First-principles data

orthorhombic Sr₂Ta₂O₇ in Cmcm, No. 63; r2SCANh; net magnetic moment μ 0.0 μB/atom
cubic Tl₁₂As in Im3̄, No. 204; DFT-r2SCAN; net magnetic moment μ 0.0 μB/atom
rhombohedral Sr₄CaAl₉ in R3̄m, No. 166; DFT-r2SCAN; net magnetic moment μ 0.0 μB/atom
monoclinic Ca₂Mg(BO₃)₂ in C2/m, No. 12; DFT-r2SCAN; net magnetic moment μ 0.0 μB/atom